Simulation summary

[DFT-r2SCAN] Σ3 [1-10] (11 11 -7)/(-1 -1 17) asymmetric tilt boundary in fcc aluminum (remark: may include another fault beside the boundary; a lower structure may exist): minimum Al-Al distance = 2.70 Å